Simulation summary

wurtzite GaN (P63mc), W on Ga's site, charge +1, 2 unpaired electrons, no free-carrier scattering, 1e20 defects/cm³
functional: r2SCAN + T-matrix and Boltzmann transport
remark: this method missed its lab check on dopants that give free carriers; leaves out scattering by the defect's spin or reorientation
mean phonon-defect scattering rate at 1 THz (mass perturbation only): 0.14 ns⁻¹
mean phonon-defect scattering rate at 1.5 THz (mass perturbation only): 0.86 ns⁻¹
mean phonon-defect scattering rate at 2 THz (mass perturbation only): 3.9 ns⁻¹
mean phonon-defect scattering rate at 3 THz (mass perturbation only): 73 ns⁻¹
mean phonon-defect scattering rate at 4 THz (mass perturbation only): 81 ns⁻¹
mean phonon-defect scattering rate at 6 THz (mass perturbation only): 32 ns⁻¹

beta-Ga2O3 (#12), Mn atom occupying a Ga lattice site (MnGa), octahedral Ga site, neutral, 4 unpaired electrons, 1e20 defects/cm³
functional: PBEsol (partly with r2SCAN force constants) + T-matrix and Boltzmann transport
remark: the same calculation in r2SCAN missed its lab check; leaves out scattering by the defect's spin or reorientation
mean phonon-defect scattering rate at 1.5 THz (mass perturbation only): 0.022 ns⁻¹
mean phonon-defect scattering rate at 2 THz (mass perturbation only): 0.084 ns⁻¹
mean phonon-defect scattering rate at 3 THz (mass perturbation only): 0.37 ns⁻¹
mean phonon-defect scattering rate at 4 THz (mass perturbation only): 3.0 ns⁻¹
mean phonon-defect scattering rate at 6 THz (mass perturbation only): 4.1 ns⁻¹